Computed values

Zn4AgLa2Ge3 (space group P-4m2) / r²SCAN / ρλ figure of merit along the worst transport axis: 139 ×10⁻¹⁶ Ω m²
V12FeGa3 (space group Pmmm) / r²SCAN / ρλ figure of merit along the worst transport axis: 17.2 ×10⁻¹⁶ Ω m² / charge-current spin polarization Pj: -10 %